We ran r2SCAN+rVV10 on H2 on H-precovered Ru(0001) at one monolayer, H in fcc hollows (undissociated, 0.99 molecules/nm²) and found that its shortest non-bonded adsorbate H to surface Ru distance is 3.38 Å and its largest change in H–H bond distance upon adsorption is 0.002 Å.

When an O atom (bonded to 1 In, 1 Ga and 1 Zn; 2.67 Å from the defect) at interstitial H (charge -1; as H on metal; nearest metals Zn at 1.7 Å, In at 1.9 Å, Ga at 2.9 Å, In at 3.1 Å and Ga at 3.5 Å) in amorphous phase of InGaZnO4 (270 K/ps quench) is calculated with r2SCAN (remark: not checked against measurements; a learned potential made the glass; usually not the lowest form at this charge; includes a lasting rearrangement of the glass; without the cell's charged background, about 0.2 eV higher per unit of positive charge; with the core hole its sign may differ), the initial-state ΔBE(O 1s) vs. the O mean in the defect-free film is 0.26 eV and the O 1s BE shift (initial state only, same atom, defective minus pristine) is -0.20 eV.

We ran PBEsol on interfacial Cu in the Mo(110)/Ti-TiN(111) coincidence interface (Ti-terminated TiN) (area per solute 0.98 nm², supercell with 14:13 surface cells, rotation angle 0.8°, in-plane strains in TiN of 0.2% and -2.7%) (remark: the same calculation in r2SCAN missed its lab check; an idealized interface, with no sites tried inside the TiN) and found that its Rice-Wang ΔW_sep per solute, solute retained on the cleaved Mo surface (< 0 embrittling) is -0.48 eV.

We ran r2SCAN on an H atom (neighbours Ga at 1.77 Å (which has 4 O), Ga at 1.94 Å (4 O); nearest O at 1.54 and 2.28 Å) at interstitial H (charge 0; as H on metal; nearest metals Ga at 1.8 Å, Ga at 1.9 Å, Ga at 2.4 Å, Ga at 2.9 Å and Ga at 3.0 Å) in amorphous Ga2O3 (remark: a learned potential made the glass; the structure isn't a minimum in HSE06; this form is never the stable one in HSE06) and found that its l = 0 component of the spin population in the atom's PAW augmentation sphere is 0.211 electrons.

When the transition state for the oxidative addition reaction MoCl4 + N2H4 → Mo(NH2)2Cl4 in the gas phase (triplet pathway, step 2 of 2) is calculated with ωB97X-D3(BJ), the modulus of the imaginary frequency ω‡ is 1016 cm-1, the Hirshfeld fragment charge (first reactant) is -0.21 e and the net spin population on the first reactant fragment is 1.45.

When ethanol adsorbed on bare TiN(100) (1.16 nm² cell) is calculated with r2SCAN+rVV10, the shortest adsorbate–surface O–Ti distance (O of the adsorbate, Ti of the surface) is 2.28 Å, the shortest adsorbate–surface H–N distance (H of the adsorbate, N of the surface) is 2.18 Å and the net Bader charge on the adsorbed molecule is -0.03 e.

When gadolinium- and titanium-doped Pca2_1 HfO2 with the two dopants on 6.25% and 3.12% of the cation sites respectively and 1.56% of the O sites vacant for charge compensation (unstressed, one Hf29Gd2TiO63 SQS, uniform polarization inversion, polar → tetragonal → reversed polar) is calculated with LDA (remark: not checked against measurements; the tetragonal structure is distorted), the activation barrier for ferroelectric switching is 44.7 meV per formula unit, the energy offset of the reversed-polarization state from the starting state, without dopant migration is 1.9 meV per formula unit and the spontaneous polarisation along c, taken as half the switched charge is 51.2 μC cm⁻².

When the reaction Ni(acac)* + Cl* → Ni vacancy + NiCl(acac)(g) at a top Ni atom (originally bonded to 5 Cl) on (10-14) NiCl2 (surface area of 1.44 nm² per cell) is calculated with RPBE//r2SCAN+rVV10 (remark: not checked against measurements), the E_des of the etch product is 0.54 eV.

When gaseous Mo(CO)2 (name: dicarbonylmolybdenum) is calculated with ωB97M-V//ωB97X-D3(BJ) (remark: a ground state's spin is unsure), the Mo 4d character of the orbital vacated on vertical ionization is 72 %, the O 2p character of the orbital vacated on vertical ionization is 16 %, the C 2p character of the orbital vacated on vertical ionization is 10 % and the RMS radius of the orbital vacated by vertical ionization is 1.6 Å.

We ran r2SCAN-D4//ωB97X-D3(BJ) on the gas-phase dissociative electron attachment e⁻ + SiH2MeCl → SiH2Cl⁻ + CH3 (remark: not checked against measurements) and found that its minimum energy thermochemically required for the reaction at 0 K is 1.88 eV.

We ran rev-vdW-DF2 on the reaction Ir(EtCp)(cod)* → Ir(cyclo[C(CHCH3)CHCHCHCH])(cod)* + H* on Ir(111) precovered with 7.4 O per nm² (1.61 nm² cell, cod: 1,5-cyclooctadiene) (remark: this method missed its lab check on clean surfaces' barriers; it binds differently on the clean surface) and found that its ΔΔE_TS (covered − clean, each vs. gas phase) is 0.74 eV.

We ran ωB97M-V//ωB97X-D3(BJ) on the gas-phase dissociation CuCl(SMe2)⁻ (rearranged) → Cu(SMe2)⁻ (as loosely held pieces) + Cl (remark: not checked against measurements; the double hybrid and the other functionals disagree; a ground state's spin is unsure) and found that its energy change on dissociation at 0 K is 5.22 eV.

We ran PBEsol on antipolar orthorhombic (Pbca) HfO2 with Si on 6.25% of the cation sites (clamped to the polar phase's (111) plane at +2% biaxial strain, in its own lowest orientation, one quasi-random Hf30Si2O64 cell) (remark: not checked against measurements) and found that its shortest cell edge in the pseudocubic setting is 5.036 Å, its intermediate pseudocubic lattice constant is 5.072 Å and its longest cell edge in the pseudocubic setting is 5.235 Å.

When the bond scission of adsorbed CF3C(O)2CHC(O)CF(O)O that gives CF3C(O)2CHC(O)CFO* and O* on copper (111) is calculated with r2SCAN+rVV10//rev-vdW-DF2 (remark: not checked against measurements), the reaction energy for separately adsorbed reactants and products is -0.47 eV.

When an isolated system of one neutral germanium atom and one neutral thallium atom (lowest electronic state found, unrestricted calculation) is calculated with scalar-relativistic r2SCAN, the N↑ − N↓ at 1.5 Å separation is 1, the N↑ − N↓ at 1.6 Å separation is 1, the N↑ − N↓ at 1.8 Å separation is 1, the N↑ − N↓ at 2 Å separation is 3, the N↑ − N↓ at 2.2 Å separation is 3 and the N↑ − N↓ at 2.4 Å separation is 3.

When an O vacancy (charge +1; the missing O was bonded to 1 In and 2 Ga; nearest metals Ga at 1.7 Å, In at 1.9 Å, Ga at 2.3 Å, In at 2.7 Å and Ga at 3.5 Å) in amorphous oxide of In and Ga in the atomic ratio 1:2 is calculated with HSE06 on r2SCAN geometries (remark: not checked against measurements; a learned potential made the glass; this form is never the stable one in HSE06), the In, Ga and H hyperfine-induced ESR width (SD of the full spectrum about its centre) is 141.0 mT, the second-moment width √M2 of the full In, Ga and H ESR hyperfine envelope omitting the nucleus with the largest share of M2 is 89.5 mT and the spin participation number divided by the number of atoms in the cell (N ≈ 180) is 0.034.

When an N atom (in C9H24HfN3; bonded to 2 C and Hf; one of 2 alike) of the adsorbed product of the step O-H* + Hf(NEtMe)4 → O-Hf(NEtMe)3* + HNEtMe on hydroxylated monoclinic HfO2(001), with 7.6 bridging OH per nm² (coverage 0.95 per nm²) is calculated with r2SCAN on r2SCAN+rVV10 geometries (remark: the product may have lower forms), the Bader effective charge of nitrogen in the ground state is -1.30 e, the Q_Bader of N (final state, incl. core-hole charge) is -1.20 e, the extra electrons in the adsorbate's Bader volumes with the core hole relative to the ground state (overestimate of charge transfer) is 0.16 and the range of initial-state N 1s core-level shifts among like atoms (max − min) is 0.15 eV.

When the reaction N-H* + Ti(NMe2)4 → N-Ti(NMe2)3* + HNMe2 (Ti(NMe2)4 = tetrakis(dimethylamido)titanium) at a full inhibitor layer of acetic acid (bound by AcOH + NH2* → C2H3O2* + NH3; 4.3 per nm²), less one molecule per cell, on amorphous Si3N4 with 4.3 NH2 and 4.3 NH per nm² (1.16 nm² cell) is calculated with rev-vdW-DF2//r2SCAN+rVV10 (remark: not checked against measurements; its edge-sharing tetrahedra may be unusually reactive; one patch of a glass that a learned potential made; the slab has a lower form), the energy of the adsorbed products relative to the separated reactants is -0.04 eV and the reaction energy including product desorption, relative to the separated reactants is -0.50 eV.

We ran PBEsol on the (50-52) TB in WC-type MoP (remark: not checked against measurements; a lower structure may exist; the cut leaves faces that lie above the crystal's plain ones; may depend on the cell's size) and found that its separation energy is 3.78 J/m^2.

We ran PBE0-D3(BJ) on gaseous Cr(PF3)5 and found that its electric dipole moment is 1.57 D, its HOMO eigenvalue is -7.64 eV, its calculated HOMO-LUMO energy gap is 4.03 eV, its zero-point energy (ZPE) is 144.9 kJ mol⁻¹, its S⦵(298 K) is 712 J/(mol K) and its calculated harmonic wavenumber of the strongest IR absorption band is 919 cm-1.

We ran rev-vdW-DF2 on Rh(cyclo[C(CH2)CHCHCHCH])(chd) adsorbed on Rh(211) (chd: 1,3-cyclohexadiene) (remark: a bond is so stretched that an adsorbate may be little more than its pieces) and found that its nearest-neighbour distance from adsorbate Rh to surface Rh is 2.57 Å, its nearest surface Rh distance from adsorbate C is 2.12 Å, its longest C–C bond in the adsorbed species is 1.53 Å and its rhodium–carbon bond length in the adsorbate is 2.12 Å.

When the product complex of the gas-phase reaction Si(CH3)3(N(CH3)2) + Si(O)(OSiH3)3 → Si(CH2)(CH3)2(N(CH3)2) + Si(OH)(OSiH3)3 (doublet; second reactant: a molecular model of a non-bridging oxygen, which is an Si-O radical; surface modeled: silica) is calculated with ωB97X-D3(BJ), the C–H distance (bond broken in the reaction) is 3.27 Å, the C-H MBO (bond broken on reaction) is 0.00, the O-H internuclear distance for the bond formed in going from reactants to products is 1.00 Å and the O-H Mayer bond order (bond formed by the reaction) is 0.86.

When outward migration of fluorine at the Al/Sc-terminated (111) surface of Al3Sc (from the preferred subsurface site in the top 2.15 Å to the preferred adsorption site, at 1.1 F atoms per nm²) is calculated with BEEF-vdW on rescaled rev-vdW-DF2 geometries (remark: not checked against measurements), the overall electronic energy barrier (w/o ZPVE) is 0.09 eV.

We ran LDA on r2SCAN geometries on 1/2[1-10](111) slip in indium(III) phosphide (InP) [F-43m, #216] (on the shuffle plane) (remark: not checked against measurements) and found that its unstable SFE with out-of-plane relaxation only is 932 mJ/m².